{"compound": "the reaction NH3* → NH2* + H* on Mo(321) precovered with 6.3 I per nm²", "system": "1.11 nm² cell", "method": "RPBE//rev-vdW-DF2", "remark": "the barrier may be too high, as the path starts above the reactants' lowest state; the layer rearranges into a higher form than its reference, and a lower one may exist; any barrier to entering the layer is left out", "transition-state level on the energy profile, with the gas-phase reactant as zero [eV]": 0.90}
{"compound": "reaction Rh(C2H4)2(Cp)* → Rh(C2H4)2* + (Cp)* on Rh(111) precovered with 7.6 CO per nm²", "system": "periodic surface cell of 1.57 square nanometres", "method": "r2SCAN+rVV10//rev-vdW-DF2", "remark": "the same calculation in rev-vdW-DF2 missed its lab check on clean surfaces' barriers; any barrier to entering the layer is left out; DFT didn't follow the whole path; the slab's lower magnetic state isn't used", "transition-state level on the energy profile, with the gas-phase reactant as zero [eV]": -1.96}
{"compound": "reaction Ru(C2H5)Cp(CO)2* → Ru(cyclo[CCHCHCHCH])(C2H5)(CO)2* + H* on Ru(10-15) precovered with 8.9 O per nm²", "system": "periodic surface cell of 1.69 square nanometres", "method": "RPBE//rev-vdW-DF2", "remark": "the layer has a lower arrangement that the search missed; the layer rearranges into a higher form than its reference, and a lower one may exist; the search may have missed a lower arrangement of the layer", "transition-state level on the energy profile, with the gas-phase reactant as zero [eV]": 0.83}
{"compound": "SiH3CH3* → CH3* + SiH3* step on Si-terminated TaSi2(10-12) already holding 7.9 CH3O* per nm²", "system": "periodic surface cell of 1.53 square nanometres", "method": "r2SCAN+rVV10//rev-vdW-DF2", "remark": "the same calculation in rev-vdW-DF2 missed its lab check on clean surfaces' barriers; the layer has a lower arrangement that the search missed; the barrier may be too high, as the path starts above the reactants' lowest state; the surface itself rearranges; counts from the reactant's rearranged layer; the top may be too high, as its layer is in a higher form than the reactant's; the search may have missed a lower arrangement of the layer; may include a further rebuilding of the surface", "transition-state level on the energy profile, with the gas-phase reactant as zero [eV]": 3.34}